Task: estimate the PBEsol+D3 result for rhombohedral Ba2SeTe [R-3m].
Answer: calculated smallest direct gap 2.186 eV

Q: What does PET-OMat-S (machine-learned potential) give for monoclinic Ni2PtB3 [C2/m]?
A: The shear modulus (Hill average) is 60.16 GPa, the Young's modulus (Hill average) is 162.9 GPa, the highest zone-centre vibration of the computed cell is 729.6 cm⁻¹, the energy of mixing from PtB and NiB in the R-3m structure is 8.915 meV/atom, the Poisson's ratio (Hill average) is 0.354 and the longitudinal speed of sound in a polycrystal is 5.234 km/s.

Q: What does hybrid DFT (HSE06) give for orthorhombic ScGe [Cmcm] (+1.6% biaxial strain in the (001) plane, other dimensions held) (remark: without LO-TO splitting)?
A: The top optical phonon is 260 cm-1.

Q: What does hybrid DFT (HSE06) give for orthorhombic In3Al2P3As2 [Imm2] (+1% biaxial strain in the (001) plane) (remark: without LO-TO splitting)?
A: The top optical phonon is 413 cm-1.